Within r2SCAN shifted to the HSE06 gap, Ca2CeHfN4 in P2/m is found to have a refractive index at 589 nm (perpendicular to the ab plane) of 2.99, a refractive index at 589 nm (along b) of 3.28 and a refractive index at 589 nm (along a) of 3.44.
Cs2Hg2GeBr4 in #139 was studied in r2SCAN+rVV10 shifted to the HSE06 gap, where its refractive index at 589 nm (across c) equals 2.57 and its refractive index at 589 nm (along c) equals 1.26.
LiTl3U3S8 in #166 was studied in r2SCAN+rVV10 shifted to the HSE06 gap, where its refractive index at 589 nm (across c) equals 3.32 and its refractive index at 589 nm (along c) equals 2.50.
tin disulfide in #122 was studied in r2SCAN+rVV10 shifted to the HSE06 gap, where its refractive index at 589 nm (across c) equals 2.55 and its refractive index at 589 nm (along c) equals 2.54. Experimentally, SnS2 (P-3m1) has a refractive index of 2.85 (in the basal plane) and a refractive index of 2.16 (along c).
(H3S)(BF4) in #2 was studied in r2SCAN+rVV10 shifted to the HSE06 gap, where its refractive index at 589 nm (at 14° from a) equals 1.46, its refractive index at 589 nm (at 7° from b) equals 1.48 and its refractive index at 589 nm (nearly perpendicular to the ab plane) equals 1.51.
Within r2SCAN+rVV10 shifted to the HSE06 gap, RbCrP2Se7 in C2 is found to have a refractive index at 589 nm (nearly perpendicular to the ab plane) of 2.60, a refractive index at 589 nm (along b) of 2.87 and a refractive index at 589 nm (at 3° from a) of 2.98.
Cs3Ge2Br9 in #156 was studied in r2SCAN+rVV10 shifted to the HSE06 gap, where its refractive index at 589 nm (across c) equals 1.57 and its refractive index at 589 nm (along c) equals 1.31.
Within r2SCAN shifted to the HSE06 gap, SrVO2(SeO3)F in #61 is found to have a refractive index at 589 nm (along a) of 1.94, a refractive index at 589 nm (along b) of 2.09 and a refractive index at 589 nm (along c) of 1.89.
C5H7N3 in P212121 was studied in r2SCAN+rVV10 shifted to the HSE06 gap, where its refractive index at 589 nm (along a) equals 1.89, its refractive index at 589 nm (along b) equals 1.67 and its refractive index at 589 nm (along c) equals 2.14.
Within r2SCAN shifted to the HSE06 gap, RbPd(SO4)2 in #2 is found to have a refractive index at 589 nm (along a) of 0.51, a refractive index at 589 nm (at 29° from b) of 1.58 and a refractive index at 589 nm (at 13° from c) of 2.66.
KLu(C2O4)2·4H2O in #88 was studied in r2SCAN+rVV10 shifted to the HSE06 gap, where its refractive index at 589 nm (across c) equals 1.58 and its refractive index at 589 nm (along c) equals 1.57.
KMgFe(PO4)2 in P21/c was studied in r2SCAN+U shifted to the HSE06 gap, where its refractive index at 589 nm (nearly perpendicular to the bc plane) equals 1.66, its refractive index at 589 nm (along b) equals 1.69 and its refractive index at 589 nm (at 6° from c) equals 1.71.
Within r2SCAN shifted to the HSE06 gap, Ca5V3O12Cl in #176 is found to have a refractive index at 589 nm (across c) of 1.96 and a refractive index at 589 nm (along c) of 1.94.
RaHf(BO3)2 in #167 was studied in r2SCAN shifted to the HSE06 gap, where its refractive index at 589 nm (across c) equals 1.82 and its refractive index at 589 nm (along c) equals 1.74.
Within r2SCAN shifted to the HSE06 gap, RbAuH2 in #140 is found to have a refractive index at 589 nm (across c) of 2.14 and a refractive index at 589 nm (along c) of 2.20.
RbMnBrCl2 in #166 was studied in r2SCAN+U+rVV10 shifted to the HSE06 gap, where its refractive index at 589 nm (across c) equals 1.78 and its refractive index at 589 nm (along c) equals 1.80.
CsBSe3 in P21/c was studied in r2SCAN+rVV10 shifted to the HSE06 gap, where its refractive index at 589 nm (along a) equals 2.14, its refractive index at 589 nm (along b) equals 2.24 and its refractive index at 589 nm (perpendicular to the ab plane) equals 2.62.
Within r2SCAN+U+rVV10 shifted to the HSE06 gap, LiTlMoCl6 in #5 is found to have a refractive index at 589 nm (at 38° from a) of 1.87, a refractive index at 589 nm (at 36° from c) of 1.98 and a refractive index at 589 nm (along b) of 2.04.
C11H8Cl4N3ORe in #2 was studied in r2SCAN+rVV10 shifted to the HSE06 gap, where its refractive index at 589 nm (at 26° from a) equals 1.90, its refractive index at 589 nm (at 46° from c) equals 2.76 and its refractive index at 589 nm (at 26° from b) equals 2.92.
Within r2SCAN+U shifted to the HSE06 gap, cobalt chromate in #63 is found to have a refractive index at 589 nm (along a) of 2.60, a refractive index at 589 nm (along b) of 2.66 and a refractive index at 589 nm (along c) of 2.47.
Within r2SCAN shifted to the HSE06 gap, YCuF5 in #15 is found to have a refractive index at 589 nm (along b) of 1.43, a refractive index at 589 nm (at 3° from a) of 1.47 and a refractive index at 589 nm (nearly perpendicular to the ab plane) of 1.48.
Within r2SCAN shifted to the HSE06 gap, AcRuO4Br in #12 is found to have a refractive index at 589 nm (along b) of 2.01, a refractive index at 589 nm (at 11° from c) of 2.27 and a refractive index at 589 nm (at 25° from a) of 2.32.
Within r2SCAN+U+rVV10 shifted to the HSE06 gap, RbCoRhCl6 in #5 is found to have a refractive index at 589 nm (along c) of 1.85, a refractive index at 589 nm (along a) of 1.92 and a refractive index at 589 nm (along b) of 1.92.
Within r2SCAN shifted to the HSE06 gap, SrBiCuS3 in P21/m is found to have a refractive index at 589 nm (at 26° from a) of 2.86, a refractive index at 589 nm (along b) of 2.97 and a refractive index at 589 nm (at 39° from c) of 3.08.
LiTlZnBr4 in #11 was studied in r2SCAN+rVV10 shifted to the HSE06 gap, where its refractive index at 589 nm (along b) equals 1.96, its refractive index at 589 nm (at 4° from a) equals 1.99 and its refractive index at 589 nm (nearly perpendicular to the ab plane) equals 2.04.
Within r2SCAN+U shifted to the HSE06 gap, Ba4SrMn2O9 in #150 is found to have a refractive index at 589 nm (across c) of 2.12 and a refractive index at 589 nm (along c) of 2.21.
Within r2SCAN+rVV10 shifted to the HSE06 gap, ZnCl6 in #2 is found to have a refractive index at 589 nm (at 20° from b) of 1.71, a refractive index at 589 nm (at 23° from a) of 1.74 and a refractive index at 589 nm (at 26° from c) of 2.52.
TlHg2PdBr8 in #2 was studied in r2SCAN+rVV10 shifted to the HSE06 gap, where its refractive index at 589 nm (nearly perpendicular to the ac plane) equals 2.24, its refractive index at 589 nm (perpendicular to the bc plane) equals 2.55 and its refractive index at 589 nm (at 4° from c) equals 3.93.
Within r2SCAN shifted to the HSE06 gap, Sr2Mg2P3 in #12 is found to have a refractive index at 589 nm (along b) of 2.96, a refractive index at 589 nm (at 16° from a) of 2.98 and a refractive index at 589 nm (at 52° from c) of 3.25.
Within r2SCAN shifted to the HSE06 gap, Tm2H4Se in #166 is found to have a refractive index at 589 nm (across c) of 3.14 and a refractive index at 589 nm (along c) of 2.75.
Within r2SCAN shifted to the HSE06 gap, potassium persulfate in #2 is found to have a refractive index at 589 nm (at 32° from b) of 1.51, a refractive index at 589 nm (at 46° from a) of 1.52 and a refractive index at 589 nm (at 30° from c) of 1.62.
Within r2SCAN shifted to the HSE06 gap, CsGa2P5O16 in #7 is found to have a refractive index at 589 nm (at 18° from c) of 1.59, a refractive index at 589 nm (at 41° from a) of 1.60 and a refractive index at 589 nm (along b) of 1.60.